First-principles data

Q: What does MS1 give for the (110) surface of NiCu2Zn3 (P4/mmm) (5.6 Å film) (remark: doubtful)?
A: The electronic DOS in a window of about ±0.2 eV centered on the Fermi energy is 0.410 states/eV per atom.

Task: estimate the r2SCAN+rVV10 result for a neutral O vacancy defect (VO) (next to 2 Fe) in BaLa4FeCu4O13 (P4/m, no. 83) (46-atom simulation cell) (remark: doubtful).
Answer: net μ_spin per cell 6.81 Bohr magnetons

Task: estimate the r2SCAN meta-GGA result for the (11-20) surface plane of Sr2CuO2Br (R-3m, no. 166) (4.0 Å thick film).
Answer: CBM depth below vacuum 1.37 eV

Q: What does r2SCAN+D3(BJ) give for Ti-site Pt (PtTi) in TiRuO3 (P21/m, no. 11) (1 out of 8)?
A: The net μ_spin per cell is 2 Bohr magnetons and the maximum atom-resolved spin moment is 0.817 Bohr magnetons.